Compound, Space group, Case, Theory, Seebeck coefficient at room temperature and a carrier concentration of 1e+18 cm⁻³ [μV/K], Seebeck coefficient at room temperature and a carrier concentration of 1e+19 cm⁻³ [μV/K], Seebeck coefficient at room temperature and a carrier concentration of 1e+20 cm⁻³ [μV/K], Seebeck coefficient at room temperature and a carrier concentration of 1e+21 cm⁻³ [μV/K]
monoclinic C2H3KS3, "P21/c, no. 14", electron transport, HSE06+SOC, -701, -503, -305, -109
orthorhombic AgAsS, "Pnma, no. 62", electron transport, HSE06+SOC, -464, -272, -123, -31